Computed values

hydroxyl-terminated wurtzite ZnO(0001) with bridging OH at a surface density of 5.6 nm⁻², surface Zn atom (bonded to H and 3 O; 1.1 Å below the adsorbate-free surface's top heavy atom) beside intact adsorbed SiH4, adsorbed at an areal density of 0.92/nm² by PBEsol ΔSCF on r2SCAN+rVV10 geometries (remark: its lab check passed, but had no case like this; the slab has an unscreened polarization field; the slab's own field lowers the top's lines by roughly 0.2 eV against the substrate's; its calibration, in a metal, may not carry over; at best metastable, as a reacted form is lower; a bond of the surface opens) -> Zn 2p3/2 core-level binding energy (CLBE, from the surface's pre-adsorption vacuum level, aligned to one measured peak) 1024.22 eV